Relaxed structures from a DFT study of W on Si's site at the Si core of the basal 90° Shockley partial in SiC (P63mc)

They can include metastable forms and reference structures, such as a clean host or a free molecule. Learned potentials proposed many of the starting structures, and made any amorphous part.

The defect in the dipole's cell (C448Si447W, net moment 2 μB), relaxed in r2SCAN:
896
Lattice="19.5527 -20.1928 -1.5565 17.7566 20.1928 1.5522 0 0 12.3107" pbc="T T T"
Si 8.976 -2.386 -0.185
C 8.89 -5.505 -0.063
C 17.584 -17.963 -0.014
Si 19.375 -17.341 -0.009
C 19.457 -15.448 -0.011
Si 15.94 -14.794 -0.011
Si 21.246 -14.823 -0.012
C 15.97 -12.904 -0.011
C 21.284 -12.921 -0.013
Si 14.205 -12.274 -0.011
Si 19.512 -12.288 -0.012
Si 24.853 -12.311 -0.02
C 14.204 -10.401 -0.012
C 19.519 -10.396 -0.011
C 24.863 -10.4 -0.014
Si 12.428 -9.791 -0.014
Si 17.741 -9.765 -0.011
Si 23.081 -9.757 -0.012
Si 28.431 -9.762 -0.016
C 12.41 -7.917 -0.019
C 17.717 -7.873 -0.01
C 23.07 -7.847 -0.009
C 28.439 -7.833 -0.009
Si 8.883 -7.354 -0.035
Si 14.169 -7.283 -0.012
Si 19.485 -7.241 -0.009
Si 24.85 -7.202 -0.008
Si 30.233 -7.209 -0.014
C 14.127 -5.406 -0.009
C 19.43 -5.351 -0.007
C 24.815 -5.291 -0.001
C 30.259 -5.297 -0.014
Si 10.644 -4.887 -0.019
Si 5.411 -4.813 -0.022
Si 15.871 -4.748 -0.006
Si 21.194 -4.707 -0.008
Si 32.08 -4.688 -0.016
Si 26.6 -4.622 0.036
C 10.654 -3.056 -0.009
C 5.495 -2.927 -0.019
C 15.771 -2.857 0.001
C 21.077 -2.812 -0.009
C 32.162 -2.78 -0.025
Si 13.987 -2.254 0.003
Si 3.796 -2.238 0.01
Si 19.259 -2.198 -0.005
Si 24.619 -2.119 0.022
Si 30.364 -2.108 -0.002
C 13.784 -0.366 0.027
C 19.052 -0.312 -0.002
C 36.025 -0.3 -0.003
C 26.519 -2.689 0.112
C 4.061 -0.345 0.071
Si 5.937 0.243 0.122
Si 11.991 0.229 0.07
Si 27.167 0.537 0.374
Si 9.408 0.204 1.201
C 8.075 -3.029 1.362
Si 25.075 0.533 1.406
C 8.97 2.096 1.412
C 20.237 -17.979 1.532
C 22.122 -15.466 1.529
C 16.808 -15.431 1.527
Si 23.922 -14.851 1.521
Si 18.586 -14.807 1.527
C 13.326 -12.882 1.528
C 18.623 -12.912 1.527
C 23.954 -12.939 1.521
Si 16.856 -12.281 1.527
Si 22.178 -12.296 1.525
C 11.548 -10.41 1.527
C 16.859 -10.398 1.527
C 22.189 -10.395 1.527
C 27.538 -10.409 1.522
Si 9.772 -9.808 1.524
Si 15.083 -9.776 1.527
Si 20.406 -9.762 1.528
Si 25.758 -9.755 1.525
C 9.764 -7.944 1.511
C 15.06 -7.893 1.526
C 20.386 -7.863 1.53
C 25.758 -7.833 1.529
Si 11.528 -7.325 1.526
Si 16.821 -7.256 1.529
Si 22.161 -7.227 1.53
Si 27.545 -7.189 1.534
C 6.259 -5.457 1.515
C 11.508 -5.464 1.529
C 16.768 -5.371 1.532
C 22.109 -5.333 1.533
C 27.551 -5.268 1.547
Si 8.031 -4.878 1.457
Si 13.24 -4.787 1.529
Si 18.521 -4.726 1.532
Si 23.88 -4.678 1.536
Si 29.381 -4.658 1.537
C 2.897 -2.871 1.542
C 13.167 -2.896 1.541
C 18.407 -2.833 1.535
C 23.756 -2.784 1.542
Si 6.377 -2.358 1.525
Si 11.396 -2.311 1.526
Si 16.606 -2.216 1.542
Si 21.926 -2.176 1.536
Si 33.121 -2.171 1.525
C 21.687 -0.293 1.532
C 33.367 -0.279 1.5
Si 19.889 0.329 1.541
Si 35.169 0.338 1.524
Si 29.928 0.396 1.523
C 14.381 2.179 1.55
C 19.723 2.221 1.542
Si 5.186 2.797 1.544
Si 10.754 2.758 1.515
Si 16.153 2.822 1.546
Si 21.467 2.865 1.541
Si 31.86 2.895 1.543
C 5.251 4.698 1.535
C 10.689 4.661 1.53
C 16.067 4.713 1.542
C 21.395 4.749 1.546
C 31.922 4.781 1.543
Si 7.058 5.308 1.508
Si 12.47 5.317 1.539
Si 17.838 5.356 1.543
Si 28.426 5.459 1.549
C 7.078 7.23 1.526
C 12.444 7.228 1.54
C 17.798 7.251 1.543
C 23.118 7.282 1.547
C 28.425 7.323 1.543
Si 10.655 7.855 1.536
Si 16.013 7.871 1.542
Si 21.342 7.887 1.544
Si 26.65 7.915 1.549
C 10.657 9.774 1.54
C 16.007 9.766 1.543
C 21.329 9.765 1.542
C 26.643 9.775 1.539
Si 14.23 10.403 1.543
Si 19.559 10.396 1.543
Si 24.867 10.382 1.54
C 24.866 12.25 1.535
C 14.252 12.31 1.545
C 19.573 12.287 1.543
Si 16.042 12.931 1.546
Si 21.349 12.898 1.541
C 16.1 14.824 1.549
C 21.392 14.78 1.542
Si 17.897 15.451 1.55
C 29.45 -2.762 1.552
Si 27.651 -2.094 1.612
C 11.156 -0.421 1.592
C 1.354 -0.316 1.551
C 16.389 -0.33 1.558
Si 3.159 0.303 1.568
Si 14.569 0.285 1.583
C 3.359 2.195 1.551
C 30.085 2.289 1.559
C 24.91 2.385 1.553
Si 26.662 2.99 1.603
C 26.665 4.845 1.575
Si 23.147 5.403 1.552
C 18.019 17.347 1.558
Si 16.275 17.997 1.557
C 28.156 -0.241 1.738
C 6.75 -0.523 1.757
C 8.281 -0.527 2.471
Si 8.811 -2.358 2.905
Si 8.882 -7.341 3.045
C 8.879 -5.481 3.02
Si 10.618 -4.832 3.049
Si 24.67 -2.121 3.046
C 24.406 -0.238 3.004
C 30.823 -0.247 3.014
Si 7.944 2.719 2.971
C 7.956 4.642 3.025
C 17.579 -17.962 3.065
Si 19.371 -17.34 3.068
C 19.455 -15.447 3.066
Si 15.951 -14.78 3.067
Si 21.243 -14.822 3.066
C 15.977 -12.896 3.067
C 21.282 -12.92 3.064
Si 14.208 -12.276 3.068
Si 19.511 -12.288 3.066
Si 24.855 -12.312 3.057
C 14.206 -10.404 3.067
C 19.518 -10.396 3.067
C 24.865 -10.4 3.063
Si 12.431 -9.795 3.065
Si 17.74 -9.767 3.067
Si 23.082 -9.757 3.066
Si 28.432 -9.761 3.064
C 12.416 -7.927 3.06
C 17.716 -7.874 3.068
C 23.072 -7.846 3.068
C 28.44 -7.831 3.073
Si 14.171 -7.284 3.063
Si 19.484 -7.242 3.069
Si 24.854 -7.2 3.068
Si 30.234 -7.209 3.074
C 14.131 -5.407 3.064
C 19.428 -5.353 3.071
C 24.824 -5.29 3.07
C 30.262 -5.293 3.083
Si 5.412 -4.819 3.064
Si 15.871 -4.746 3.071
Si 21.19 -4.709 3.071
Si 32.088 -4.697 3.072
Si 26.614 -4.621 3.076
C 5.502 -2.941 3.072
C 10.576 -2.937 3.056
C 15.767 -2.853 3.078
C 21.068 -2.817 3.072
C 32.185 -2.801 3.076
C 26.561 -2.689 3.08
Si 3.793 -2.248 3.08
Si 13.978 -2.247 3.085
Si 19.255 -2.199 3.075
Si 30.413 -2.11 3.068
C 13.698 -0.365 3.14
C 3.98 -0.35 3.109
C 19.042 -0.315 3.074
C 36.008 -0.301 3.074
Si 5.771 0.241 3.145
Si 0.511 0.322 3.092
Si 17.244 0.312 3.086
Si 22.55 0.359 3.051
Si 32.568 0.362 3.051
C 6.073 2.131 3.066
C 11.663 2.121 3.086
C 17.069 2.205 3.082
C 22.353 2.246 3.082
C 32.714 2.257 3.076
C 27.528 2.375 3.15
Si 2.492 2.831 3.092
Si 13.453 2.783 3.089
Si 18.824 2.844 3.079
Si 24.07 2.928 3.102
Si 34.489 2.872 3.076
Si 29.278 2.999 3.093
C 13.377 4.682 3.08
C 18.74 4.731 3.081
C 24.03 4.8 3.102
C 29.3 4.852 3.083
Si 9.76 5.28 3.064
Si 15.157 5.336 3.082
Si 20.5 5.373 3.083
Si 25.782 5.443 3.108
Si 31.071 5.437 3.082
C 9.758 7.209 3.074
C 15.122 7.239 3.081
C 20.463 7.262 3.083
C 25.769 7.309 3.092
Si 7.978 7.863 3.069
Si 13.334 7.861 3.081
Si 18.683 7.878 3.081
Si 23.994 7.902 3.086
Si 29.31 7.919 3.082
C 13.332 9.767 3.082
C 18.672 9.765 3.081
C 23.983 9.769 3.08
Si 11.553 10.418 3.081
Si 16.899 10.4 3.082
Si 22.211 10.39 3.081
C 11.569 12.34 3.084
C 16.92 12.298 3.083
C 22.218 12.27 3.08
Si 18.702 12.918 3.083
Si 23.991 12.867 3.073
Si 13.367 12.952 3.082
C 18.758 14.807 3.086
C 13.412 14.853 3.082
Si 20.543 15.427 3.084
Si 15.225 15.469 3.085
C 15.334 17.368 3.086
Si 18.922 17.98 3.096
Si 11.821 0.22 3.187
Si 27.877 0.563 3.445
Si 8.343 0.214 4.293
C 8.061 -3.008 4.496
Si 29.973 0.543 4.472
C 8.798 2.082 4.502
C 20.238 -17.976 4.605
C 22.122 -15.463 4.603
C 16.807 -15.432 4.606
Si 18.586 -14.808 4.607
Si 23.922 -14.849 4.596
C 13.323 -12.888 4.607
C 18.623 -12.912 4.606
C 23.954 -12.938 4.596
Si 16.857 -12.28 4.606
Si 22.178 -12.295 4.602
C 11.549 -10.411 4.604
C 16.858 -10.397 4.607
C 22.189 -10.395 4.604
C 27.537 -10.411 4.599
Si 9.773 -9.809 4.599
Si 15.083 -9.774 4.605
Si 20.407 -9.761 4.605
Si 25.758 -9.755 4.602
C 9.765 -7.946 4.584
C 15.06 -7.891 4.604
C 20.388 -7.861 4.607
C 25.757 -7.831 4.607
Si 11.527 -7.323 4.59
Si 16.82 -7.256 4.607
Si 22.164 -7.224 4.607
Si 27.541 -7.18 4.612
C 6.259 -5.463 4.597
C 11.506 -5.459 4.582
C 16.767 -5.371 4.609
C 22.117 -5.327 4.608
C 27.529 -5.244 4.625
Si 8.022 -4.869 4.556
Si 13.246 -4.798 4.604
Si 18.52 -4.726 4.61
Si 23.892 -4.67 4.606
Si 29.337 -4.608 4.603
C 2.9 -2.866 4.619
C 13.181 -2.918 4.613
C 18.405 -2.834 4.614
C 23.793 -2.768 4.597
C 29.334 -2.632 4.584
Si 11.415 -2.364 4.626
Si 6.381 -2.299 4.608
Si 16.607 -2.217 4.617
Si 21.939 -2.174 4.602
Si 33.132 -2.173 4.605
C 1.369 -0.316 4.638
C 16.403 -0.331 4.624
C 21.689 -0.293 4.581
C 33.367 -0.28 4.605
Si 14.594 0.287 4.641
Si 19.888 0.328 4.603
Si 35.167 0.339 4.615
Si 25.118 0.386 4.602
C 3.373 2.189 4.633
C 14.397 2.181 4.623
C 19.718 2.22 4.617
C 24.958 2.283 4.634
C 30.143 2.393 4.621
Si 10.684 2.685 4.598
Si 5.206 2.782 4.627
Si 16.161 2.825 4.621
Si 21.461 2.865 4.618
Si 31.894 2.939 4.617
C 10.656 4.62 4.609
C 5.258 4.687 4.615
C 16.072 4.715 4.62
C 21.393 4.75 4.622
C 31.942 4.811 4.619
Si 7.065 5.295 4.587
Si 12.453 5.296 4.616
Si 17.84 5.357 4.62
Si 23.14 5.415 4.628
Si 28.426 5.448 4.631
C 7.08 7.222 4.604
C 12.436 7.216 4.617
C 17.799 7.252 4.62
C 23.114 7.289 4.625
C 28.425 7.316 4.623
Si 10.653 7.854 4.614
Si 16.014 7.871 4.619
Si 21.339 7.89 4.622
Si 26.651 7.913 4.627
C 10.657 9.772 4.617
C 16.008 9.766 4.62
C 21.328 9.766 4.62
C 26.643 9.773 4.616
Si 14.23 10.405 4.619
Si 19.558 10.396 4.621
Si 24.868 10.384 4.617
C 14.252 12.312 4.621
C 19.573 12.286 4.621
C 24.867 12.254 4.612
Si 16.042 12.931 4.622
Si 21.348 12.897 4.62
C 16.098 14.826 4.624
C 21.392 14.778 4.621
Si 17.896 15.452 4.625
C 18.01 17.35 4.631
Si 16.259 17.996 4.628
Si 27.369 -2.066 4.671
C 6.598 -0.403 4.687
Si 3.187 0.298 4.665
Si 26.67 2.97 4.678
C 26.663 4.831 4.65
C 11.025 -0.534 4.836
C 26.895 -0.233 4.802
C 9.484 -0.555 5.513
Si 8.976 -2.386 5.97
C 17.591 -17.958 6.14
Si 19.379 -17.338 6.145
C 19.46 -15.446 6.144
Si 15.942 -14.791 6.144
Si 21.247 -14.822 6.143
C 15.971 -12.902 6.144
C 21.285 -12.92 6.142
Si 14.206 -12.274 6.144
Si 19.513 -12.286 6.143
Si 24.853 -12.311 6.135
C 14.204 -10.401 6.143
C 19.519 -10.395 6.144
C 24.863 -10.4 6.14
Si 12.428 -9.791 6.142
Si 17.741 -9.765 6.144
Si 23.081 -9.757 6.143
Si 28.431 -9.763 6.138
C 12.41 -7.917 6.137
C 17.717 -7.873 6.145
C 23.07 -7.847 6.145
C 28.439 -7.835 6.145
Si 8.883 -7.354 6.12
Si 14.169 -7.283 6.144
Si 19.485 -7.241 6.146
Si 24.851 -7.202 6.146
Si 30.235 -7.214 6.132
C 8.89 -5.505 6.092
C 14.127 -5.406 6.147
C 19.43 -5.351 6.148
C 30.262 -5.305 6.122
Si 10.644 -4.887 6.136
Si 5.411 -4.813 6.134
Si 15.871 -4.748 6.149
Si 21.194 -4.707 6.147
Si 32.082 -4.689 6.143
C 10.654 -3.056 6.146
C 5.495 -2.927 6.136
C 21.078 -2.812 6.145
C 32.165 -2.78 6.139
Si 30.369 -2.106 6.096
C 24.231 -0.261 6.105
C 36.026 -0.301 6.144
C 30.645 -0.216 6.078
Si 22.486 0.351 6.131
Si 32.506 0.375 6.124
C 11.689 2.122 6.141
Si 7.955 2.723 6.09
C 7.96 4.646 6.125
Si 9.76 5.283 6.144
Si 7.978 7.862 6.146
C 24.817 -5.29 6.151
Si 26.602 -4.624 6.182
C 15.771 -2.857 6.157
C 26.526 -2.687 6.232
Si 13.987 -2.254 6.159
Si 3.796 -2.238 6.165
Si 19.26 -2.198 6.15
Si 24.622 -2.118 6.162
C 13.784 -0.366 6.183
C 4.061 -0.345 6.225
C 19.052 -0.313 6.153
Si 11.991 0.229 6.226
Si 0.511 0.325 6.164
Si 17.238 0.311 6.166
C 6.103 2.141 6.183
C 17.067 2.204 6.163
C 22.345 2.246 6.153
C 27.518 2.349 6.23
C 32.703 2.26 6.154
Si 2.49 2.835 6.166
Si 13.465 2.795 6.153
Si 18.824 2.841 6.159
Si 24.066 2.931 6.156
Si 34.487 2.87 6.158
Si 29.27 2.951 6.175
C 13.382 4.689 6.155
C 18.74 4.729 6.16
C 24.028 4.801 6.16
C 29.293 4.823 6.167
Si 15.16 5.339 6.156
Si 20.5 5.372 6.161
Si 25.783 5.44 6.182
Si 31.064 5.427 6.16
C 9.759 7.211 6.151
C 15.124 7.24 6.158
C 20.463 7.261 6.161
C 25.769 7.307 6.168
Si 13.335 7.859 6.155
Si 18.683 7.878 6.16
Si 23.994 7.902 6.163
Si 29.31 7.92 6.16
C 13.335 9.764 6.157
C 18.672 9.765 6.16
C 23.984 9.768 6.157
Si 11.556 10.412 6.156
Si 16.899 10.399 6.159
Si 22.212 10.389 6.158
C 11.576 12.326 6.159
C 16.92 12.298 6.16
C 22.218 12.269 6.157
Si 13.37 12.948 6.162
Si 18.702 12.918 6.16
Si 23.992 12.865 6.153
C 13.419 14.849 6.165
C 18.757 14.809 6.162
Si 20.544 15.43 6.162
Si 15.228 15.467 6.164
C 15.341 17.366 6.167
Si 18.924 17.981 6.171
Si 5.937 0.243 6.277
Si 27.177 0.531 6.533
Si 9.407 0.204 7.357
C 8.074 -3.028 7.518
Si 8.031 -4.878 7.612
C 29.35 -2.824 7.56
C 33.39 -0.268 7.647
Si 25.079 0.529 7.563
C 8.969 2.096 7.568
C 20.239 -17.977 7.688
C 22.123 -15.465 7.684
C 16.815 -15.422 7.682
Si 23.922 -14.851 7.676
Si 18.591 -14.803 7.682
C 13.326 -12.881 7.684
C 18.626 -12.908 7.682
C 23.954 -12.939 7.676
Si 16.857 -12.279 7.682
Si 22.179 -12.295 7.68
C 11.548 -10.411 7.682
C 16.859 -10.397 7.682
C 22.189 -10.395 7.682
C 27.538 -10.408 7.678
Si 9.772 -9.808 7.679
Si 15.083 -9.776 7.682
Si 20.406 -9.762 7.683
Si 25.756 -9.759 7.68
C 9.764 -7.944 7.667
C 15.061 -7.893 7.681
C 20.386 -7.863 7.685
C 25.753 -7.839 7.685
Si 11.528 -7.325 7.681
Si 16.821 -7.256 7.684
Si 22.161 -7.227 7.685
Si 27.537 -7.199 7.688
C 6.258 -5.457 7.671
C 11.508 -5.464 7.684
C 16.769 -5.371 7.687
C 22.11 -5.333 7.687
C 27.532 -5.287 7.699
Si 13.24 -4.787 7.685
Si 18.522 -4.726 7.687
Si 23.882 -4.678 7.689
Si 29.351 -4.69 7.652
C 2.896 -2.871 7.695
C 13.167 -2.896 7.697
C 18.408 -2.833 7.69
C 23.762 -2.784 7.69
Si 6.376 -2.358 7.681
Si 11.396 -2.311 7.681
Si 16.607 -2.216 7.697
Si 21.929 -2.176 7.689
Si 33.16 -2.157 7.667
Si 27.607 -2.102 7.739
C 11.156 -0.421 7.747
C 1.353 -0.315 7.704
C 16.389 -0.331 7.714
C 21.688 -0.293 7.686
Si 3.159 0.303 7.722
Si 14.569 0.285 7.738
Si 19.89 0.328 7.696
Si 35.182 0.343 7.674
Si 29.943 0.403 7.684
C 3.359 2.195 7.705
C 14.381 2.179 7.705
C 19.723 2.221 7.698
C 30.087 2.301 7.709
C 24.912 2.382 7.708
Si 5.186 2.797 7.699
Si 10.754 2.758 7.67
Si 16.153 2.822 7.701
Si 21.468 2.865 7.696
Si 31.864 2.9 7.699
C 5.251 4.698 7.69
C 10.689 4.661 7.686
C 16.067 4.713 7.698
C 21.395 4.749 7.701
C 26.666 4.843 7.73
C 31.924 4.785 7.698
Si 7.058 5.308 7.663
Si 12.47 5.317 7.694
Si 17.838 5.356 7.698
Si 23.147 5.402 7.707
Si 28.427 5.457 7.704
C 7.078 7.23 7.681
C 12.444 7.228 7.695
C 17.798 7.251 7.698
C 23.118 7.281 7.703
C 28.426 7.322 7.698
Si 10.655 7.855 7.692
Si 16.013 7.871 7.698
Si 21.342 7.887 7.7
Si 26.651 7.914 7.704
C 10.658 9.774 7.696
C 16.007 9.765 7.698
C 21.329 9.765 7.698
C 26.643 9.775 7.694
Si 14.23 10.403 7.698
Si 19.559 10.396 7.698
Si 24.867 10.382 7.695
C 24.866 12.249 7.69
C 14.252 12.309 7.7
C 19.573 12.287 7.699
Si 16.042 12.93 7.7
Si 21.349 12.898 7.697
C 16.101 14.824 7.701
C 21.392 14.78 7.697
Si 17.898 15.45 7.702
C 18.02 17.346 7.705
Si 16.276 17.997 7.699
Si 26.665 2.986 7.761
C 6.749 -0.523 7.913
C 28.167 -0.256 7.904
C 8.28 -0.527 8.627
Si 8.81 -2.358 9.061
Si 7.944 2.719 9.127
C 17.586 -17.958 9.221
Si 19.375 -17.338 9.225
C 19.457 -15.445 9.222
Si 15.952 -14.778 9.222
Si 21.245 -14.821 9.221
C 15.978 -12.895 9.222
C 21.283 -12.92 9.22
Si 14.208 -12.276 9.224
Si 19.512 -12.286 9.222
Si 24.854 -12.313 9.213
C 14.206 -10.404 9.222
C 19.519 -10.395 9.223
C 24.864 -10.402 9.219
Si 12.431 -9.795 9.22
Si 17.74 -9.766 9.223
Si 23.081 -9.758 9.221
Si 28.432 -9.759 9.219
C 12.417 -7.927 9.215
C 17.716 -7.874 9.223
C 23.069 -7.848 9.223
C 28.439 -7.827 9.229
Si 8.882 -7.341 9.201
Si 14.171 -7.284 9.219
Si 19.484 -7.242 9.224
Si 24.85 -7.204 9.224
Si 30.232 -7.194 9.23
C 8.879 -5.481 9.175
C 14.131 -5.407 9.22
C 19.429 -5.353 9.226
C 24.819 -5.295 9.225
C 30.254 -5.248 9.237
Si 5.412 -4.819 9.22
Si 10.618 -4.832 9.205
Si 15.871 -4.746 9.226
Si 21.192 -4.709 9.226
Si 32.111 -4.685 9.227
Si 26.607 -4.63 9.232
C 5.501 -2.941 9.228
C 10.576 -2.937 9.211
C 15.768 -2.853 9.233
C 21.072 -2.817 9.227
C 32.307 -2.803 9.226
C 26.549 -2.695 9.236
Si 3.791 -2.248 9.235
Si 13.978 -2.247 9.241
Si 19.257 -2.199 9.23
W 30.342 -2.167 9.233
Si 24.666 -2.124 9.201
C 19.042 -0.315 9.229
C 36.014 -0.297 9.229
C 24.404 -0.24 9.159
C 30.888 -0.162 9.164
Si 0.515 0.324 9.248
Si 17.244 0.312 9.241
Si 22.549 0.359 9.206
Si 32.615 0.396 9.204
C 6.072 2.132 9.222
C 11.663 2.121 9.241
C 17.069 2.205 9.237
C 22.353 2.246 9.237
C 32.734 2.281 9.231
Si 2.493 2.832 9.247
Si 13.453 2.783 9.245
Si 18.824 2.844 9.234
Si 34.502 2.885 9.231
Si 29.28 2.998 9.249
C 7.956 4.642 9.181
C 13.377 4.682 9.235
C 18.74 4.731 9.236
C 29.301 4.851 9.239
Si 9.76 5.28 9.22
Si 15.157 5.336 9.237
Si 20.5 5.374 9.238
Si 31.071 5.438 9.237
C 9.758 7.209 9.23
C 15.122 7.24 9.237
C 20.463 7.262 9.238
C 25.77 7.309 9.247
Si 7.978 7.863 9.224
Si 13.333 7.862 9.236
Si 18.683 7.879 9.237
Si 23.994 7.902 9.241
Si 29.31 7.918 9.238
C 13.331 9.77 9.237
C 18.672 9.766 9.237
C 23.983 9.769 9.235
Si 11.552 10.422 9.237
Si 16.899 10.4 9.237
Si 22.212 10.39 9.236
C 11.567 12.349 9.24
C 16.92 12.299 9.239
C 22.218 12.27 9.235
Si 18.701 12.919 9.238
Si 23.991 12.867 9.229
Si 13.368 12.953 9.237
C 18.757 14.808 9.241
C 13.417 14.852 9.235
Si 20.543 15.428 9.239
Si 15.23 15.471 9.238
C 15.36 17.368 9.231
Si 18.921 17.981 9.248
C 13.698 -0.365 9.295
C 3.978 -0.349 9.265
Si 5.77 0.241 9.301
Si 11.821 0.22 9.342
C 27.531 2.368 9.306
Si 24.07 2.928 9.257
C 24.03 4.799 9.256
Si 25.783 5.442 9.263
Si 27.887 0.552 9.606
Si 8.342 0.214 10.448
Si 29.987 0.542 10.621
C 9.765 -7.946 10.739
Si 11.527 -7.323 10.745
C 11.507 -5.459 10.737
Si 8.022 -4.869 10.711
C 8.06 -3.007 10.651
C 21.688 -0.294 10.737
C 8.798 2.082 10.658
Si 7.065 5.295 10.743
C 20.238 -17.976 10.763
C 22.122 -15.463 10.759
C 16.807 -15.432 10.761
Si 18.586 -14.808 10.762
Si 23.921 -14.849 10.752
C 13.322 -12.888 10.763
C 18.623 -12.912 10.761
C 23.954 -12.939 10.752
Si 16.857 -12.28 10.762
Si 22.178 -12.296 10.758
C 11.549 -10.411 10.759
C 16.859 -10.397 10.762
C 22.189 -10.395 10.76
C 27.537 -10.409 10.754
Si 9.773 -9.809 10.754
Si 15.083 -9.774 10.761
Si 20.407 -9.761 10.761
Si 25.756 -9.757 10.758
C 15.06 -7.891 10.76
C 20.388 -7.861 10.763
C 25.752 -7.836 10.763
Si 16.821 -7.256 10.762
Si 22.164 -7.225 10.763
Si 27.533 -7.186 10.77
C 6.259 -5.463 10.752
C 16.768 -5.371 10.765
C 22.116 -5.327 10.764
C 27.511 -5.26 10.785
Si 13.247 -4.798 10.759
Si 18.521 -4.726 10.766
Si 23.892 -4.672 10.764
Si 29.305 -4.621 10.798
C 2.899 -2.865 10.776
C 13.181 -2.918 10.768
C 18.406 -2.834 10.769
C 23.796 -2.769 10.758
Si 11.415 -2.364 10.781
Si 6.38 -2.299 10.764
Si 16.608 -2.217 10.773
Si 21.94 -2.174 10.76
Si 33.169 -2.16 10.77
C 6.597 -0.403 10.842
C 1.368 -0.315 10.796
C 16.403 -0.331 10.779
C 33.386 -0.27 10.766
Si 3.187 0.299 10.822
Si 14.594 0.287 10.796
Si 19.888 0.328 10.758
Si 35.178 0.344 10.775
Si 25.113 0.387 10.758
C 3.373 2.189 10.79
C 14.397 2.181 10.778
C 19.718 2.22 10.772
C 24.956 2.284 10.789
C 30.144 2.398 10.782
Si 10.684 2.685 10.754
Si 5.206 2.783 10.783
Si 16.161 2.825 10.776
Si 21.461 2.865 10.773
Si 31.897 2.941 10.773
Si 26.67 2.969 10.831
C 10.656 4.621 10.765
C 5.258 4.688 10.77
C 16.072 4.715 10.775
C 21.393 4.75 10.777
C 26.663 4.83 10.805
C 31.943 4.813 10.775
Si 12.453 5.297 10.771
Si 17.84 5.357 10.775
Si 23.14 5.415 10.783
Si 28.426 5.447 10.787
C 7.08 7.222 10.759
C 12.436 7.217 10.772
C 17.799 7.252 10.776
C 23.114 7.289 10.78
C 28.426 7.315 10.779
Si 10.653 7.856 10.769
Si 16.014 7.872 10.775
Si 21.339 7.89 10.777
Si 26.651 7.913 10.782
C 10.657 9.775 10.773
C 16.007 9.767 10.775
C 21.327 9.767 10.775
C 26.643 9.773 10.772
Si 14.23 10.407 10.775
Si 19.557 10.397 10.776
Si 24.868 10.383 10.772
C 14.252 12.314 10.777
C 19.572 12.287 10.777
C 24.867 12.254 10.767
Si 16.042 12.933 10.777
Si 21.348 12.898 10.775
C 16.099 14.829 10.779
C 21.391 14.779 10.776
Si 17.897 15.453 10.78
C 18.017 17.351 10.786
Si 16.269 17.999 10.783
C 29.213 -2.679 10.885
Si 27.325 -2.07 10.858
C 11.025 -0.534 10.991
C 26.886 -0.231 10.958
C 9.484 -0.555 11.668
C 30.648 -0.218 12.235
Si 7.955 2.723 12.245
C 24.226 -0.262 12.262
Si 0.51 0.325 12.324
Si 17.238 0.311 12.322
Si 22.484 0.35 12.287
Si 32.506 0.373 12.279
C 6.103 2.141 12.338
C 11.689 2.122 12.297
C 17.067 2.204 12.318
C 22.343 2.246 12.308
C 32.703 2.259 12.311
Si 2.49 2.835 12.322
Si 13.465 2.795 12.308
Si 18.824 2.841 12.315
Si 24.064 2.933 12.311
Si 29.269 2.949 12.332
Si 34.486 2.87 12.313
C 7.96 4.646 12.28
C 13.382 4.689 12.31
C 18.74 4.729 12.315
C 24.027 4.802 12.315
C 29.293 4.822 12.326
Si 9.76 5.284 12.299
Si 15.16 5.34 12.312
Si 20.5 5.372 12.316
Si 25.783 5.44 12.337
Si 31.064 5.426 12.315
C 9.759 7.212 12.306
C 15.123 7.242 12.313
C 20.463 7.262 12.316
C 25.769 7.308 12.323
Si 7.978 7.863 12.301
Si 13.334 7.861 12.31
Si 18.683 7.878 12.315
Si 23.994 7.902 12.318
Si 29.31 7.92 12.315
C 13.333 9.768 12.312
C 18.672 9.765 12.315
C 23.983 9.769 12.312
Si 11.554 10.418 12.312
Si 16.899 10.4 12.315
Si 22.211 10.389 12.314
C 11.573 12.339 12.316
C 16.919 12.299 12.316
C 22.218 12.269 12.313
Si 18.701 12.919 12.316
Si 23.992 12.865 12.308
Si 13.371 12.951 12.318
C 13.421 14.849 12.323
C 18.757 14.81 12.318
Si 20.543 15.43 12.318
Si 15.233 15.471 12.322
C 15.366 17.367 12.334
Si 18.923 17.981 12.33
C 27.515 2.353 12.384
